Computed values

Ti₃MoSi₄C₈ (R3m, no. 160), at 6 GPa
functional: r²SCAN
volume: 11.4 Å³/atom

CeZnGe (P6₃/mmc, no. 194)
functional: optB86b-vdW
volume: 21.4 Å³/atom

Hf₃Ta₃Si₄ (Amm2, no. 38), +1% uniaxial strain along [100]
functional: r²SCAN
volume: 16.7 Å³/atom

Rb2NbBr2I4 (C2/m), +1.5% uniaxial strain along [100]
functional: PBEsol
volume: 37.0 Å³/atom

Co₃CuAl₂ (P3m1, no. 156), at 4.5 GPa
functional: PBEsol
volume: 11.4 Å³/atom

ScCsTe2O8 (P-3m1)
functional: HSE06
volume: 21.2 Å³/atom

Co₂HfSi₂ (I4/mmm, no. 139), +1% uniaxial strain along [110]
functional: PET-OMat-S (machine-learned potential)
volume: 13.4 Å³/atom

LiZrCoSi (F4̄3m, no. 216)
functional: HSEsol
volume: 12.6 Å³/atom